First-principles data

CsTmBeSe3 (P21/m) was studied in hybrid DFT (HSE06) (remark: 4f levels left out), where its calculated band gap E_g equals 2.89 eV.
Er2SiO4S (#64) was studied in hybrid DFT (HSE06) (remark: 4f levels left out), where its calculated band gap E_g equals 3.85 eV.
SrPtGe2Si (#107) was studied in DFT (r2SCAN), where its calculated band gap E_g equals 0.00 eV.
Within hybrid DFT (HSE06), BaSn3S4 (#63) is found to have a calculated band gap E_g of 0.55 eV.
Na2TiSe3 (#12) was studied in hybrid DFT (HSE06), where its calculated band gap E_g equals 1.58 eV.
EuHfGe2O7 (C2) was studied in hybrid DFT (HSE06), where its calculated band gap E_g equals 1.48 eV.
C8H14N4OS (#2) was studied in hybrid DFT (HSE06), where its calculated band gap E_g equals 4.02 eV.
Ba2AgInO4 (#123) was studied in hybrid DFT (HSE06), where its calculated band gap E_g equals 2.48 eV.